Simulation summary

* Ag2GeS3 in Cc: r²SCAN+rVV10 (remark: doubtful: it includes the strain energy of another functional's geometry) ΔEf -0.32 eV/atom; vs experiment: Ag2GeS3 (Cmc21): formation enthalpy = -198 kJ/mol (298 K, EMF)
* B2 RhAl in Pm-3m: DFT (PBE) (remark: without LO-TO splitting) top zone-centre optical mode 275 1/cm
* AlNO4 in P3221: DFT (PBE) ΔEf -0.94 eV/atom
* HfPd₂ in I4/mmm, +0.8% (001) biaxial strain: PET-OMAD-S (machine-learned potential) min. optical phonon freq. at Γ (imag. as negative) 127.1 1/cm
* ordered Ta₀.₅Nb₀.₅C in P-6: optB88-vdW (remark: doubtful: it includes the strain energy of another functional's geometry) ΔEf -0.19 eV/atom
* CeFeRuP₂ in I-4m2: PET-OMat-S (machine-learned potential) B0 124 GPa
* stishovite (SiO2) in P42/mnm: DFT (PBE) B0 270 GPa; vs experiment: bulk modulus = 298 GPa (stishovite, isothermal, Birch-Murnaghan fit with K' = 0.7, static compression X-ray diffraction)
* CuAu-type In₀.₅Ga₀.₅P: DFT (PBE) (remark: doubtful) static dielectric constant κ 14.4
* ordered W₀.₅Mo₀.₅S₂ in Pmma, under 4 GPa: PBE+D3(BJ) electron effective mass 0.55 m_0
* InAl3Sb4 in Pmm2, -1.5% biaxial strain in the (100) plane: DFT (PBE) (remark: without LO-TO splitting) top zone-centre optical mode 322 1/cm
* Li₃Te₄TaO₁₂ in P1, -0.75% (001) biaxial strain: GLLB-SC electron effective mass 1.29 m_0
* zinc-blende GaAs in F-43m, at 4 GPa: GW (G₀W₀@PBE) calculated band gap 1.09 eV; vs experiment: GaAs (ZnS type, F-43m) at ambient pressure: band gap = 1.35 eV (298 K)